First-principles data

Q: What does r²SCAN give for Ag substituting for Cd (site 3 of 5) in Cd5ZnS5Te (space group P3m1) (1 in 20) (remark: doubtful: the moment doesn't fit the electron count, so bands are partly filled on this k-mesh)?
A: The M_tot per cell is 0.555 Bohr magnetons and the maximum local spin moment is 0.057 Bohr magnetons.

Task: estimate the AK13 result for Cd_Zn in Cu2ZnO4 (space group No. 141) (1 in 4) (remark: not the ground state).
Answer: M_tot per cell 16 Bohr magnetons and maximum local spin moment 0.917 Bohr magnetons

Q: What does GGA-PBEsol give for N_O (site 1 of 3) in double perovskite MgLa2HfO6 (1 in 24)?
A: The M_tot per cell is 1 Bohr magnetons and the maximum local spin moment is 0.615 Bohr magnetons.

Task: estimate the optB86b-vdW result for B_Si (site 2 of 5) in CaSi2O5 (space group No. 2) (1 in 8).
Answer: M_tot per cell 1 Bohr magnetons and maximum local spin moment 0.570 Bohr magnetons